Simulation summary

Crystal & Symmetry & Case & Theory & Remark & Smallest-magnitude principal value of the ⁸⁹Y hyperfine tensor [MHz] & Intermediate-magnitude principal component of A(⁸⁹Y) [MHz] & Yttrium-89 principal hyperfine coupling of greatest magnitude [MHz] \\
\hline
HfZrO4 & Pc & Y on Hf's site next to Y on Zr's site, polar orthorhombic phase, Hf and Zr in alternate (001) planes, charge -1, spin 1/2, about C1 symmetry, nucleus: Y with 7 O at 2.20 to 2.34 Å, part of the defect, 3.9 Å from the atom with the most spin & HSE06 hybrid DFT & this charge is never the stable one; the isotropic part lacks core polarization & 0.45 & 0.57 & 0.60 \\
bixbyite Y$_{2}$O$_{3}$ & - & F dopant on an O site neighboring a N dopant on an O site, charge -1, spin 1/2, about C1 symmetry, nucleus: Y with 6 O at 2.28 to 2.34 Å, 3.84 Å from the atom with the most spin & HSE06 hybrid DFT & hardly checked against measurements for such a metal; this charge is never the stable one; the orbital term is left out, and may be large; the isotropic part lacks core polarization & -25.3 & -25.4 & -29.5 \\
monoclinic ZrO$_{2}$ & #14 & Y dopant on a Zr site neighboring H in an interstitial position, charge +1, spin 1/2, about C1 symmetry, nucleus: Y with 7 O at 2.16 to 2.47 Å, part of the defect, 2.47 Å from the atom with the most spin & HSE06 hybrid DFT & a lower, rearranged state exists; the isotropic part lacks core polarization & 1.32 & 1.38 & -4.55 \\
alpha-Al$_{2}$O$_{3}$ & - & Y dopant on an Al site neighboring the O vacancy, charge +1, spin 1/2, about C1 symmetry, nucleus: Y with 9 O at 2.07 to 3.04 Å, part of the defect, 3.06 Å from the atom with the most spin & HSE06 hybrid DFT & the isotropic part lacks core polarization & -127 & -128 & -165 \\
wurtzite AlN & - & C dopant on a N site neighboring an Y dopant on an Al site, charge 0, spin 1/2, about C3v symmetry, nucleus: Y with 4 N at 2.16 to 2.98 Å and 1 C at 2.22 Å, part of the defect, 2.22 Å from the atom with the most spin & HSE06 hybrid DFT & the isotropic part lacks core polarization & -121 & -121 & -159 \\